DFT results

Calculations on EuTiCr3As5 (P4/nmm) with r2SCAN meta-GGA yield a density of 6.48 g/cm³, a signed distance to the hull of all other phases (positive above) of 329 meV per atom, a cohesive energy per atom of 3.58 eV per atom and a N(E_F) of 0.64 per eV per atom.

Calculations on TaGaC (I4/mmm) with r2SCAN meta-GGA yield a density of 10.30 g/cm³, a signed distance to the hull of all other phases (positive above) of 61 meV per atom, a cohesive energy per atom of 6.53 eV per atom and a N(E_F) of 0.25 per eV per atom.

With r2SCAN meta-GGA, we obtain for Mg2MnRuN4 (P2/m) a density of 5.70 g/cm³, a signed distance to the hull of all other phases (positive above) of 67 meV per atom, a cohesive energy per atom of 4.57 eV per atom and a N(E_F) of 0.18 per eV per atom.

Calculations on MnRhAl2 (I4/mmm) with r2SCAN meta-GGA yield a density of 6.44 g/cm³, a signed distance to the hull of all other phases (positive above) of 53 meV per atom, a cohesive energy per atom of 4.66 eV per atom and a N(E_F) of 0.38 per eV per atom.

With r2SCAN+U+rVV10, we obtain for CoSn2O6 (P2) a density of 6.37 g/cm³ and a signed distance to the hull of all other phases (positive above) of 84 meV per atom.

Calculations on AgNbSiS4 (Amm2) with r2SCAN+rVV10 yield a density of 4.42 g/cm³, a signed distance to the hull of all other phases (positive above) of 121 meV per atom, a cohesive energy per atom of 4.61 eV per atom and a N(E_F) of 0.19 per eV per atom.

Calculations on V5Pd4Au6 (C2/m) with r2SCAN meta-GGA yield a density of 13.15 g/cm³, a signed distance to the hull of all other phases (positive above) of 17 meV per atom, a cohesive energy per atom of 4.24 eV per atom and a N(E_F) of 0.54 per eV per atom.

Calculations on Ag3Sb (Pm-3m) with r2SCAN+rVV10 yield a density of 9.78 g/cm³, a cohesive energy per atom of 3.03 eV per atom and a N(E_F) of 0.276 per eV per atom. Measurements on Ag3Sb (dyscrasite, Pmm2) find a density of 9.71 g/cm³ (measured specific gravity).

With r2SCAN meta-GGA, we obtain for NaBa2B17C (Cm) a density of 3.67 g/cm³ and a cohesive energy per atom of 5.99 eV per atom.

Calculations on Ba3Y2P4 (I4/mmm) with r2SCAN meta-GGA yield a density of 4.44 g/cm³, a signed distance to the hull of all other phases (positive above) of 199 meV per atom, a cohesive energy per atom of 4.42 eV per atom and a N(E_F) of 0.60 per eV per atom.

Calculations on Th4Mn2Ni8Be3Si3As4N4 (I4/mmm) with r2SCAN meta-GGA yield a density of 8.07 g/cm³, a signed distance to the hull of all other phases (positive above) of 61 meV per atom, a cohesive energy per atom of 5.40 eV per atom and a N(E_F) of 0.28 per eV per atom.

Calculations on Ca5VP4 (P21/m) with r2SCAN meta-GGA yield a density of 2.71 g/cm³, a cohesive energy per atom of 4.06 eV per atom and a N(E_F) of 0.108 per eV per atom.

Calculations on Rb4NaGeO3(NH)(NH2) (P-1) with r2SCAN meta-GGA yield a density of 3.55 g/cm³, a signed distance to the hull of all other phases (positive above) of 12 meV per atom and a cohesive energy per atom of 3.41 eV per atom.

With r2SCAN+rVV10, we obtain for ZrF4 (Cmcm) a density of 4.17 g/cm³, a signed distance to the hull of all other phases (positive above) of 119 meV per atom and a cohesive energy per atom of 5.87 eV per atom. Experimentally, ZrF4 (C2/c) has a density of 4.6 g/cm³ (289 K) and a cohesive energy of 5.85 eV per atom (heats of formation).

With r2SCAN meta-GGA, we obtain for BaLa2SnTe2 (Pmmn) a density of 5.73 g/cm³, a signed distance to the hull of all other phases (positive above) of 36 meV per atom, a cohesive energy per atom of 4.58 eV per atom and a N(E_F) of 0.07 per eV per atom.

Calculations on InGaIrS5 (Cm) (no spin) with r2SCAN+rVV10 yield a density of 5.71 g/cm³ and a cohesive energy per atom of 4.14 eV per atom.